Calculated properties

KAlSiO4 (I-4), neutral Si interstitial, 28-atom cell by SOGGA11-X => computed gap between filled and empty levels 3.874 eV, net spin moment of the cell 2 μB, largest spin moment on one atom 0.566 μB